* PbLuMn2Te8 (P3m1): r²SCAN+rVV10 CIELAB a* − b* 5.0
* LaZnO (R-3m): DFT (r2SCAN) CIELAB a* − b* -3.0
* NiCu3Ga4Al4 (I-42m): DFT (r2SCAN) CIELAB a* − b* 37
* ErSiS (P3m1): DFT (r2SCAN) CIELAB a* − b* 22